| Crystal | Space group | Case | Functional | Electron affinity (EA) [eV] |
|---|---|---|---|---|
| AlIn₄P₃As₂ | R3m | (112̄0) facet, 4.2 Å film | DFT-PBE | 3.59 |